First-principles data

Task: estimate the r²SCAN+rVV10 result for a slab model of the tetragonal Hf$_{0.5}$Zr$_{0.5}$O$_{2}$ (110) surface (P42/nmc, free-standing, 6 cation layers) (indexed on a 3.6 × 3.6 × 5.2 Å cell, Hf and Zr in alternate planes, with 2 × (O replaced by NH) on each face per 26 Å² cell) (remark: the same calculation in HSE06 missed its lab check; it may have no barrier to the lower form; sensitive to the arrangement of H; only metastable; the k-mesh can miss a band edge).
Answer: ionisation potential from the bulk valence band maximum averaged over the two faces 6.08 eV

Q: What does HSE06 on r²SCAN+rVV10 geometries give for a slab model of the tetragonal ZrO$_{2}$ (001) surface (P42/nmc, free-standing, 6 cation layers) (indexed on a 3.6 × 3.6 × 5.2 Å cell, with 2 NH3 taken up on each face per 26 Å² cell) (remark: this method missed its lab check; it may have no barrier to the lower form; sensitive to the arrangement of H; only metastable; the k-mesh can miss a band edge)?
A: The ionisation potential from the bulk valence band maximum averaged over the two faces is 5.16 eV.

Q: What does r²SCAN+rVV10 give for a free-standing (111) film of 8 cation layers cut from monoclinic (P21/c) HfO2 (with 4 × (O replaced by 2 F) on each face per 49 Å² cell) (remark: not checked against measurements; the k-mesh can miss a band edge)?
A: The mean ionization potential (IP) of the top and bottom surfaces is 9.97 eV, the electron affinity χ (two-surface average) is 5.35 eV and the calculated band gap (counting any surface states) is 4.62 eV.